Calculated properties

Compound  Symmetry  Case  Functional  Remark  Result
pair of neutral Sb and Os atoms in vacuum  -  lowest electronic state found, relative to the separated-atom limit  scalar-relativistic ωB97M-V  not checked against measurements  interaction energy at a separation of 0.4 Å 8419.8 eV; interaction energy at a separation of 0.45 Å 5839.4 eV; interaction energy at a separation of 0.5 Å 4185.0 eV; interaction energy at a separation of 0.6 Å 2305.5 eV; interaction energy at a separation of 0.7 Å 1323.4 eV; interaction energy at a separation of 0.8 Å 781.3 eV
the gas-phase dissociative electron attachment e⁻ + Ge(NCO)4 → Ge(NCO)3 + NCO⁻  -  -  r2SCAN-D4//ωB97X-D3(BJ)  not checked against measurements  0 K thermochemical threshold energy 0.51 eV
Si₀.₅Ge₀.₅(100)-2×1 surface with one hydrogen atom bonded to each end of every dimer  -  reaction Si-H* + Ge2H6 → Si-GeH2(GeH3)* + H2, 1.22 nm² slab cell, gas phase at 10 Pa  transition-state theory on HSE06-D3(BJ)//r2SCAN+rVV10  r2SCAN+rVV10 missed its lab check on sticking probabilities; one random arrangement of the alloy; with estimated vibrations  log10(r_net / s⁻¹) per site at 150 °C, competing reactions neglected -18.6; log10(r_net / s⁻¹) per site at 250 °C, competing reactions neglected -14.9; log10(r_net / s⁻¹) per site at 350 °C, competing reactions neglected -12.4; log10(r_net / s⁻¹) per site at 450 °C, competing reactions neglected -10.5
the product complex of the gas-phase silylation Nb(CH3O)5 + SiH4 → Nb(CH3O)4(SiH3) + CH3OH  -  singlet  PW6B95-D3(BJ)//ωB97X-D3(BJ)  not checked against measurements  relative enthalpy ΔH at 298 K (isolated reactants taken as zero) 66.8 kJ mol⁻¹
InN (indium nitride)  -  arsenic dopant on an indium site, Δμ_As = -0.78 eV, Δμ_In = 0 eV, relative to the elemental phases  r2SCAN with HSE06 band edges + a hydrogenic model with r2SCAN's band mass  an unsure finite-size correction; not checked against measurements  energy of formation for net charge +1 with the electron chemical potential at the VBM -0.17 eV; energy of formation for net charge 0 with the electron chemical potential at the VBM 0.50 eV
monoclinic hafnium oxide  P2₁/c, no. 14  complex of an aluminum dopant on a hafnium site and an aluminum dopant on a hafnium site, charge 0, atom: Hf with 6 O at 1.98 to 2.24 Å, 3.6 Å from the defect  PBEsol ΔSCF on r2SCAN geometries  such values missed their lab check, which had only other elements; the frozen core may make Hf's shifts 10 to 20% too large  Hf 4f XPS chemical shift relative to the defect-free host 0.07 eV
4H-silicon carbide  P6₃mc, no. 186  complex of a boron dopant on a silicon site and a boron dopant on a silicon site, 4H polytype, charge -1, spin 1/2, on the hexagonal site of Si and the hexagonal site of Si, about C1 symmetry, nucleus: B with 4 C at 1.67 to 1.79 Å, part of the defect, 1.67 Å from the atom with the most spin  HSE06  in a test radical the isotropic part was over 25% off the all-electron value  ¹¹B Fermi contact term A_iso -20.1 MHz; ¹¹B anisotropic hyperfine constant b (A∥ = a + 2b) 1.60 MHz
the reaction CCCCC* → CCC* + C2* on Al/Co-terminated CoAl(110)  -  -  r2SCAN+rVV10//rev-vdW-DF2  the same calculation in rev-vdW-DF2 missed its lab check; the energy of spin polarization is rev-vdW-DF2's; the slab's lower magnetic state isn't used  forward activation barrier from the adsorbed reactant 1.37 eV
a-InGaZnO₄ obtained at a quenching rate of 3 K ps⁻¹  -  random O atom, without defects  r2SCAN with a full core hole  such values missed their lab check; a learned potential made the glass  mean O K-edge absorption onset over 32 sites (cross-section threshold 0.25 Mb, 1 eV broadening, calibrated to the measured ZnO peak) 532.23 eV; 32-site minimum of the O K-shell photoabsorption threshold Eth (0.25 Mb crossing, 1 eV smearing, calibrated to the experimental ZnO peak position) 530.99 eV; onset energy E_onset of the O K absorption edge at 0.25 Mb (largest of 32 site values, 1 eV broadening, calibrated against the measured ZnO peak) 533.50 eV; 1σ spread in the O K-edge onset energy across 32 sites 0.50 eV; O K-edge absorption onset averaged over the 6 sites bonded to 2 Ga and 1 Zn (0.25 Mb threshold, 1 eV broadening, calibrated to the measured ZnO peak) 532.65 eV; O K-edge absorption onset averaged over the 3 sites bonded to 1 Ga and 2 Zn (0.25 Mb threshold, 1 eV broadening, calibrated to the measured ZnO peak) 532.28 eV
clean (100)-oriented TiN surface  -  surface Ti atom (bonded to 5 N, and to N of the adsorbate; 0.1 Å below the adsorbate-free surface's top heavy atom) beside intact adsorbed NEt3, θ = 0.86 nm⁻²  r2SCAN ΔSCF on r2SCAN+rVV10 geometries  its lab check passed, but had no case like this  Ti 2p3/2 core-level shift with respect to the substrate line 0.18 eV; Ti 2p3/2 CLS in the initial-state approximation, relative to the substrate peak 0.29 eV; final-state (screening) contribution to the Ti 2p3/2 binding energy shift from the substrate line -0.11 eV
deposition of Mo(s) from MoCl₅(g) and 5/2 CH₃CH(CH₃)OH(g), releasing 5/2 CH₃C(CH₃)O(g) and 5 HCl(g)  -  -  r2SCAN+rVV10//rev-vdW-DF2  this method missed its lab check, putting depositions too far uphill  reaction energy from total electronic energies 2.91 eV; reaction free energy ΔG(T = 200 °C, pi = 1 bar for each gas) -0.45 eV; reaction free energy ΔG(T = 300 °C, pi = 1 bar for each gas) -1.02 eV; reaction free energy ΔG(T = 400 °C, pi = 1 bar for each gas) -1.60 eV
bare Ir(111) slab  -  Cl atom (in Cl3MoO; bonded to Mo, and to Ir of the surface; Cl-Mo 2.51 Å, Cl-surface Ir 2.40 Å) of reacted MoOCl4 (split into Cl3MoO (on Ir) and Cl (on Ir)), θ = 0.98 nm⁻²  PBEsol ΔSCF on r2SCAN+rVV10 geometries  its lab check passed, but had no case like this; other products may be lower  Cl 2p3/2 core-electron binding energy (CEBE) from EF on a scale anchored to one measured line 198.31 eV